Calculated properties

Si(100)-(2×1) passivated with one F per dimer atom (two per dimer), etch step (*Ge)SiF3 + HF(g) → *GeH + SiF4(g) (HF breaking the last Si-Ge back bond; once the site has reacted with 2 F2; Ge in place of three of the site's Si neighbours), 1.18 nm² cell by r²SCAN+rVV10 (remark: not checked against measurements) → ΔE$_{ads}$ before reaction (negative if bound) -0.48 eV, overall reaction energy, separated reactants to separated products -1.19 eV
S_Pt defect 4.0 Å beneath the Si-terminated (011) surface of PtSi, axes b < a < c by r²SCAN+rVV10 on rescaled rev-vdW-DF2 geometries (remark: the same calculation in rev-vdW-DF2 missed its lab check on pure metals) → incorporation energy of S in place of Pt (vs. gaseous H$_2$S less H$_2$ for S, crystalline Pt for the removed atom) 3.25 eV
the reaction AlH3(N(CH3)3)* → AlH2(N(CH3)3)* + H* on Ru(0001) by harmonic transition-state theory on r²SCAN+rVV10//rev-vdW-DF2 (remark: the same calculation in rev-vdW-DF2 missed its lab check on barriers; it probably has a faster way to split) → 200 °C forward rate constant, log10(k/s⁻¹) 12.9, 300 °C forward rate constant, log10(k/s⁻¹) 13.0, 400 °C forward rate constant, log10(k/s⁻¹) 13.1, base-10 logarithm of the per-site reverse rate constant in s⁻¹ at 300 °C and unit coverages 12.8, log10 γ at 300 °C, γ = reaction probability per gas-surface collision 0.0
pristine Cu(111) against a methylated amorphous SiO$_2$ model of SiOCH bearing 2.8 Si-CH$_3$ and 1.4 OH groups per nm², initial uptake of bis(ethylcyclopentadienyl)ruthenium after the inhibitor pivalic acid (100 Pa; a full layer wherever it stays), precursor at 10 Pa by transition-state theory on rev-vdW-DF2//r²SCAN+rVV10 (no better than guessing on published processes) (remark: this method missed its lab check on sticking probabilities; first steps on ideal surfaces, not a film's selectivity; one patch of a glass that a learned potential made; the limits are for a further step that takes 1 s or no time; the slab may have a lower form; this approach missed its lab check on selectivity; uptake on Cu(111) is rough; uptake on SiOCH may be too high) → lower bound on the orders of magnitude by which uptake is faster on Cu(111) than on SiOCH at 150 °C -7.0, upper end of the range of log10(rate on Cu(111) / rate on SiOCH) for uptake at 150 °C -4.1
bare (100) face of TiN, reaction [C5H7O2]* + WCl5 → Cl* + [C5H7O2]WCl4* at a full inhibitor layer of acetylacetone (enol) (bound by Hacac → C5H7O2* + ½ H2; 3.4 per nm²), 1.78 nm² cell by optB88-vdW//r²SCAN+rVV10 (remark: not checked against measurements) → transition-state level, with the zero of energy at the separated reactants 0.60 eV
loss of one Br atom from adsorbed TiBr$_4$ to the surface, forming TiBr$_3$* and Br*, on Al-terminated Al$_3$Ti(110) by harmonic transition-state theory on rev-vdW-DF2 (remark: this method missed its lab check on barriers; no saddle was found on the path) → log10 γ at 300 °C, γ = reaction probability per gas-surface collision 0.0
dissociative electron capture by gaseous SiBr$_3$I to give SiBr$_2$I⁻ and atomic bromine by ωB97M-V//ωB97X-D3(BJ) (remark: not checked against measurements) → minimum energy thermochemically required for the reaction at 0 K 0.42 eV
gaseous SiHF2, name: difluorosilyl radical by ωB97X-D3(BJ) → distance between Si and H 1.491 angstrom, Si–F distance (center to ligand) 1.598 angstrom, F-Si-F bond angle 107 °, F–Si–H angle 108 °
appearance of F⁺ from gaseous OF$_2$ under electron impact (co-products: OF + 2 e⁻) by ωB97M-V//ωB97X-D3(BJ) (remark: not checked against measurements) → minimum energy thermochemically required for the reaction at 0 K 19.08 eV
amorphous SiO2 with 4.1 OH per nm², band of the antisymmetric C-H stretch of CH2 bonded to C and Si (mixed with the antisymmetric C-H stretch of CH2 bonded to two C; one mode per cell) at the reacting site after the step O-H* + Si(nPr)(OMe)3 → O-Si(nPr)(OMe)2* + MeOH, 1.5 nm² cell by r²SCAN+rVV10 (remark: not checked against measurements; one small patch, and a learned potential made the glass; the product may have lower forms) → infrared band strength per cell for out-of-plane polarisation 0.6 km/mol
aluminum–silver neutral-atom pair in isolation, lowest electronic state found by scalar-relativistic r²SCAN → E(next) − E(lowest) for the electron configurations found at R = 0.35 Å 0.52 eV, E(next) − E(lowest) for the electron configurations found at R = 0.4 Å 0.06 eV, E(next) − E(lowest) for the electron configurations found at R = 0.45 Å 0.68 eV, E(next) − E(lowest) for the electron configurations found at R = 0.5 Å 0.34 eV, E(next) − E(lowest) for the electron configurations found at R = 0.7 Å 0.07 eV, E(next) − E(lowest) for the electron configurations found at R = 0.8 Å 0.39 eV
4H-SiC (P63mc), interstitial O, net spin 1 μB at charge +1 and 0 μB at charge 0, in a metastable form at charge 0 by HISS (remark: the carrier changes its orbital on the way; from an extrapolated curve; such barriers missed their lab check, and real ones can be far lower) → classical thermal barrier for hole capture from the 1D configuration-coordinate model, starting charge state 0 0.12 eV, Marcus activation energy for hole capture by the defect in charge state 0 0.05 eV
amorphous InGaZnO4 (cooled at 3 K/ps), In atom (neighbours O at 2.05, 2.10, 2.12, 2.15 and 2.25 Å; nearest metal Ga at 3.02 Å; 2.12 Å from the defect) at an O vacancy (charge +2; the missing O was bonded to 1 In, 1 Ga and 2 Zn; nearest metals Ga at 1.9 Å, In at 2.1 Å, Zn at 2.5 Å, Zn at 2.5 Å and In at 3.7 Å) by HSE06 ΔSCF on r²SCAN geometries (remark: not checked against measurements; a learned potential made the glass; without the cell's charged background, about 0.2 eV higher per unit of positive charge) → ΔBE(In 3d) relative to the In mean in the defect-free film 0.29 eV
Al substituting for Co at the Σ3 (112)[1-10] symmetric tilt grain boundary in fluorite CoSi2, 0.96 solute atoms per nm² by PBEsol + Landauer transport (remark: the same calculation in r2SCAN missed its lab check on pure metals' clean boundaries; may not be converged) → RA_doped − RA_clean -0.17 fΩ m², specific resistance 1.43 fΩ m², average reflection probability R 53.9 %, area-normalized Landauer conductance 0.3768 ×10¹⁵ S/m²
amorphous Ga2O3, Ga atom (bonded to 4 O at 1.82 to 1.94 Å), defect-free, quenched sample 2 by r²SCAN (remark: such values missed their lab check; a learned potential made the glass) → ⁷¹Ga quadrupole coupling constant (C_Q) 23.0 MHz, electric-field-gradient (EFG) asymmetry η 0.80
gas-phase reaction LaHCl2 → LaCl2 + H by a collision-limit estimate on CCSD(T)//PBE0-D3(BJ) (remark: not checked against measurements) → upper limit of log10 k∞ (k∞ in s⁻¹) at 200 °C -16.0, upper limit of log10 k∞ (k∞ in s⁻¹) at 300 °C -10.5, upper limit of log10 k∞ (k∞ in s⁻¹) at 400 °C -6.6
reaction B2* → 2 B* on Si-terminated MnP-type RhSi(011) (axes b < a < c) by harmonic transition-state theory on optB88-vdW//rev-vdW-DF2 (remark: the same calculation in rev-vdW-DF2 missed its lab check on barriers; the saddle has no imaginary mode on a rigid slab) → 200 °C forward rate constant, log10(k/s⁻¹) -0.7, 300 °C forward rate constant, log10(k/s⁻¹) 1.7, 400 °C forward rate constant, log10(k/s⁻¹) 3.4, base-10 logarithm of the per-site reverse rate constant in s⁻¹ at 300 °C and unit coverages 9.2
product complex of the gas-phase reaction HfCpCl3 + Si(OSiH3)3 → HfCpCl2 + SiCl(OSiH3)3, doublet; second reactant: a molecular model of an E′ centre, which is a threefold Si with an unpaired electron; surface modeled: silica by ωB97X-D3(BJ) → total spin population on the atoms of the first reactant 0.89
amorphous In-Ga-Zn oxide (In:Ga:Zn = 1:1:4), Ga atom (bonded to 4 O; 3.27 Å from the defect) at interstitial H (charge -1; as H on metal; nearest metals Zn at 1.7 Å, In at 2.0 Å, Zn at 2.4 Å, Zn at 3.1 Å and Ga at 3.3 Å) by LAK on r²SCAN geometries (remark: such values missed their lab check; a learned potential made the glass; usually not the lowest form at this charge; the sign means little, as η is near 1) → ⁷¹Ga quadrupole coupling constant (C_Q) -15.9 MHz
reaction of NH$_3$ with Si(OSiH$_3$)F$_2$–OSiH$_3$ (model compound for SiO$_2$) that cleaves the Si–O linkage in aqueous solution, 3 further explicit waters, etchant at 1 mol/L, associative path by r²SCAN-D4/SMD//B3LYP-D4 (remark: this method missed its lab check) → effective activation Gibbs energy at 25 °C (maximum rise above the lowest preceding minimum, reactants and off-path minima included) 68.9 kJ mol⁻¹, log₁₀(k$_{TST}$/s⁻¹) per bond (25 °C, [etchant] = 1 M) 0.7
dissociation of adsorbed CH$_3$CH(CH$_2$)OH into adsorbed CH$_3$C(CH$_2$)OH and H on Ir(111) by optB88-vdW//rev-vdW-DF2 (remark: the same calculation in rev-vdW-DF2 missed its lab check) → forward activation barrier from the adsorbed reactant 0.49 eV
gas-phase dissociative electron attachment e⁻ + AlMe(vinyl) → Al(vinyl)⁻ + CH3 by CCSD(T)//ωB97X-D3(BJ) (remark: not checked against measurements) → minimum energy thermochemically required for the reaction at 0 K 1.67 eV
a 6-layer stack of InSe in AbbA BccB AbbA BccB AbbA BccB stacking, sites lettered from the bottom, anions in capitals by r²SCAN+rVV10 → van der Waals gap between the facing atomic planes of layers 1 and 2 from the bottom 3.122 angstrom, van der Waals gap between the facing atomic planes of layers 2 and 3 from the bottom 3.116 angstrom, van der Waals gap between the facing atomic planes of layers 3 and 4 from the bottom 3.113 angstrom, van der Waals gap between the facing atomic planes of layers 4 and 5 from the bottom 3.115 angstrom, van der Waals gap between the facing atomic planes of layers 5 and 6 from the bottom 3.122 angstrom
gas-phase dissociative ionization e⁻ + EtCOMe → CH3CHC(O)CH3 + H⁺ + 2 e⁻, parent molecule: 2-butanone by CCSD(T)//ωB97X-D3(BJ) → minimum energy thermochemically required for the reaction at 0 K 17.48 eV